First-principles data

Within r²SCAN+SOC, Ta3Nb2Au (P4/mmm) is found to have an atomic volume of 17.8 Å³ per atom.
A neutral Se vacancy defect (Vac_{Se}) (4-fold site) in Co₄PdSe₈ (I4̄m2, #119) (26-atom simulation cell) was studied in PBEsol, where its D(E) averaged from about 0.4 eV below to about 0.4 eV above EF equals 0.676 states/eV per atom.
Hf₂TiCrC₄(010) surface (C2/m, #12) (6.3 Å slab) was studied in HSE06, where its net magnetic moment μ equals 0.17 Bohr magnetons per atom.
Within HSE06, Ga substituting for Zn (site 3 of 3) in CaZn11 (I41/amd) (1 in 22) is found to have a substitution energy of 0.11 eV.
MgAg₂Cu (I4̄m2, #119) was studied in EAM (force field), where its bulk modulus B equals 100 GPa.
Sc substituting for Zn in chalcopyrite ZnSiP2 (I-42d) (1 in 8) was studied in DD-r²SCANH (remark: doubtful: the moment doesn't fit the electron count, so bands are partly filled on this k-mesh), where its computed largest Eg near the Fermi energy equals 1.494 eV, its computed energy separation between the highest filled and lowest empty states equals 0.000 eV, its net magnetic moment of the simulation cell (spin only) equals 0.749 μB and its maximum atom-resolved spin moment equals 0.289 μB. Experiment gives undoped ZnSiP2 (chalcopyrite, I-42d) a band gap of 2.1 eV.
TaRhGe (Pnma, #62) was studied in PBEsol, where its formation energy from the elements equals -0.60 eV atom⁻¹.
A neutral Ni vacancy (site 2 of 5) in MoNi14Ga (P4/mmm) (32-atom cell, from the pure elements) was studied in PET-OMat-S (machine-learned potential), where its E_f equals 1.31 eV.
Within HSEsol, Mo₂RuTe₄(001) surface (P1̄, #2) (14.1 Å slab) is found to have an EA of 4.61 eV.
Within vdW-DF2, an isolated sheet of TlCrO₂Cl₂ (Pmm2, #25) (1-layer) is found to have a net magnetic moment μ of 0.50 Bohr magnetons per atom.
Hf incorporated on the Sc sublattice (Hf_{Sc}) (site 2 of 2) in Sc₆GeSe₂S₃ (C2/m, #12) (1 of 18 replaced) was studied in r²SCAN+rVV10 (remark: doubtful: it includes the strain energy of another functional's geometry), where its substitution energy equals 1.44 eV.
Within r²SCAN+SOC, Sn substituting for Sb (next to 4 Ga) in Ga3AlSb4 (C2221) (1 in 16) (remark: doubtful: it includes the strain energy of another functional's geometry) is found to have a substitution energy of 0.69 eV.